Computed values

According to r²SCAN, Al4NP2Sb (space group No. 38) (under +1.5% shear between [010] and [001]) has a density of states within about 0.2 eV of the Fermi level of 0.125 states/eV per atom, an energy relative to the unstrained cell of 0.903 meV/atom and a shear stress of 0.985 GPa.
According to PET-OMat-S (machine-learned potential), AuNi6Rh (space group No. 123) has a formation energy of 0.05 eV/atom.
At the vdW-DF-cx level, mercuric sulfide (space group No. 194) shows a density of states within about 0.2 eV of the Fermi level of 0.218 states/eV per atom, a mean Fermi velocity of 3.897 10⁵ m/s and an energy relative to the P3221 structure of 129.2 meV/atom.
At the PET-MAD-S 1.6 (machine-learned potential) level, Ti8Ge (space group No. 139) (remark: without LO-TO splitting) shows a highest zone-center phonon frequency of 232 cm-1.
At the PET-OMat-S (machine-learned potential) level, V3HfO8 (space group No. 12) shows a bulk modulus of 219 GPa.
According to r²SCAN+D3(BJ), CH4N2Se (space group No. 113) (+3% biaxial strain parallel to (001), zero out-of-plane strain) (remark: doubtful: the result may have an error that comes from the set-up or the analysis) has a mean electron effective mass of 2.06 m_e.
At the LAK level, AlPtV (space group No. 194) (at the lattice parameters of MnPtAl) shows a density of states within about 0.2 eV of the Fermi level of 0.753 states/eV per atom, a spin polarisation near the Fermi level of 49.62 % and a largest spin moment on one atom of 2.025 μB.
According to MACE-MPA-0 (machine-learned potential), ordered Hg0.5Zn0.5S0.25Te0.75 (space group No. 47) has a volume of 25.8 Å³/atom.
At the sX-LDA level, selenium monosulfide (space group No. 5) shows a calculated smallest direct gap of 2.102 eV.
According to TASK, PICl6 (space group No. 113) (under 8 GPa) has an onset of strong absorption (10 per μm) of 3.861 eV, a reflectance at 589 nm of 12.61 %, a refractive index at 589 nm of 2.101, an extinction coefficient at 589 nm of 0.000, a refractive index at 193 nm of 1.713 and an extinction coefficient at 193 nm of 0.836.
According to rev-vdW-DF2, C2ClNO (space group No. 2) (under 1.5 GPa) has a calculated band gap of 2.87 eV.
At the r²SCANh level, Al2Ca3S5Se (space group No. 146) shows a calculated band gap of 3.18 eV.
According to LDA, ordered In0.5Ga0.5S0.75Te0.25 (space group No. 6) (remark: doubtful: it relaxed to a cell whose proportions differ from the given one's by over 8%) has a volume of 22.8 Å³/atom.
According to WC, AlFeNaH6 (space group No. 149) (remark: doubtful) has a hole mass (harmonic mean over directions) of 6.240 m_e.
At the SCAN+rVV10 level, VMo2Se2Te4 (space group P3m1) (on the lattice of HfMo2Se2Te4) shows a net magnetic moment of 0.13 μB/atom.
At the BEEF-vdW level, TiPt2Se4Te2 (space group Cm) (on the lattice of ZrPt2Se4Te2) (remark: doubtful: the gap is so narrow that the bands may be crossed or inverted) shows a calculated band gap of 0.03 eV.
According to PET-MAD-S 1.6 (machine-learned potential), YAP (yttrium monoaluminate) (-0.5% equibiaxial strain in (001)) has an energy relative to the unstrained cell of 0.598 meV/atom and a mean in-plane stress, positive in tension of -1.895 GPa.
At the HSE06+D3 level, C6H10Br2HgN2S4 (space group P-1) (at 6 GPa) shows a longest distance from H to its first shell of neighbours of 1.092 Å and a change in volume of -22.89 %.
At the HSEsol level, Sr2Ir4InGe3 (space group P-4m2) (on the lattice of Ca2Ir4InGe3) shows a calculated band gap of 0.00 eV.
At the PET-OMat-S (machine-learned potential) level, Ni2MgO3 (space group No. 65) shows a lowest optical phonon at the zone centre (negative if imaginary) of -249.6 cm⁻¹.
At the rVV10 level, MnMg2IBr5 (space group No. 8) (AFM stacking of FM (001) layers) shows a net magnetic moment of 0.00 μB/atom.
According to PBEsol, In3KSb2Te2 (space group No. 115) (remark: doubtful: the gap is so narrow that the bands may be crossed or inverted) has a calculated smallest direct gap of 0.088 eV.
At the TASK level, Al2Mn3B2 (space group No. 65) (AFM stacking of FM (100) layers) shows a calculated band gap of 0.00 eV.
At the GFN1-xTB (tight binding) level, MgCuAgI4 (space group Ama2) shows a bulk modulus of 16 GPa.